Calculated properties

r2SCAN-L predicts that the delafossite CuAlO$_2$(11-20) surface (R-3m) (8.5 Å slab) has a conduction band minimum below the vacuum level of 2.9 eV.
optB88-vdW gives a (001) film of MgAs2 (about 8 Å thick, with Bi for the outermost As) a conduction band minimum below the vacuum level of 3.3 eV.
rev-vdW-DF2 gives a two-dimensional crystal of monoclinic ordered BiSbS$_{0.5}$Te$_{2.5}$ (Cm) (1-layer-thick film) a conduction band minimum below the vacuum level of 4.6 eV.
DFT-PBEsol gives the (010) surface of PbSn2Te3 (Immm) (15.9 Å film) a conduction band minimum below the vacuum level of 3.9 eV.
HSE12 predicts that the tetragonal CuIn$_2$PSe$_2$(100) surface (I-4m2) (4.1 Å slab) has a conduction band minimum below the vacuum level of 3.9 eV.
DFT-HSE06 gives the Sb$_{S}$ defect (site 1 of 2) in a sheet of ZrS$_2$Br$_2$ (25% Sb-doped) (remark: doubtful) a conduction band minimum below the vacuum level of 5.0 eV.
DFT-HSE06 gives the hexagonal ScSH(11-20) surface (P-6m2) (6.9 Å slab) a conduction band minimum below the vacuum level of 3.4 eV.
vdW-DF-cx gives the orthorhombic Hg$_3$STe$_2$(100) surface (Imm2) (11.2 Å slab) a conduction band minimum below the vacuum level of 4.7 eV.
DFT-HSE06 gives the (110) surface of CaPtAs (Pmc21) (7.8 Å film) a conduction band minimum below the vacuum level of 3.2 eV.
PBEsol+D3 gives the (100) surface of Hg3SeTe2 (I-4m2) (6.8 Å film) a conduction band minimum below the vacuum level of 4.1 eV.
DFT-HSE06 gives the (010) surface of Al5P2As2Sb (Cm) (4.0 Å film) a conduction band minimum below the vacuum level of 3.5 eV.
HSEsol gives the (11-20) surface of CuPt-ordered Ga2PAs (R3m) (7.8 Å film) a conduction band minimum below the vacuum level of 3.9 eV.
DFT-HSE06 predicts that the (010) surface of GeSiO4 (Cmmm) (12.3 Å film) has a conduction band minimum below the vacuum level of 4.5 eV.
DFT-r2SCAN gives the trigonal calcium tin telluride Ca$_2$SnTe$_3$(11-20) surface (P-3m1) (11.1 Å slab) a conduction band minimum below the vacuum level of 3.2 eV.
DFT-PBEsol predicts that the (010) surface of InBNP (Cm) (7.5 Å film) has a conduction band minimum below the vacuum level of 4.2 eV.
DFT-PBEsol predicts that the monoclinic CoPSe(100) surface (P2$_1$/c) (11.1 Å slab) has a conduction band minimum below the vacuum level of 4.7 eV.
r2SCAN+D3(BJ)-ATM predicts that the tetragonal LaAgOSe(100) surface (P4/nmm) (10.2 Å slab) has a conduction band minimum below the vacuum level of 2.6 eV.
DFT-HSE06 gives a slab model of the (001) surface of potassium sodium zinc selenide KNaZnSe$_2$ (approximately 8 Å thick, indexed in the unit cell of the ordered structure) a conduction band minimum below the vacuum level of 2.3 eV.
DFT-HSE06 gives the tetragonal lithium silver chloride LiAg$_3$Cl$_4$(100) surface (I-42m) (14.5 Å slab) a conduction band minimum below the vacuum level of 4.8 eV.
TASK gives a two-dimensional crystal of rhombohedral CdAt$_2$ (R-3m) (number of layers: 4) a conduction band minimum below the vacuum level of 3.2 eV.
DFT-HSE06 predicts that the (010) surface of GaAl2As2Sb (Imm2) (18.5 Å film) has a conduction band minimum below the vacuum level of 3.9 eV.
DFT-HSE06 predicts that the trigonal Cd$_2$ZnS$_2$Te(11-20) surface (P3m1) (4.1 Å slab) has a conduction band minimum below the vacuum level of 3.2 eV.
SCAN+rVV10 predicts that the (100) surface of FrNa2P (Pmmn) (9.9 Å film) has a conduction band minimum below the vacuum level of 2.5 eV.
DFT (LDA) predicts that the trigonal ScBN$_2$(11-20) surface (P3m1) (6.1 Å slab) has a conduction band minimum below the vacuum level of 1.8 eV.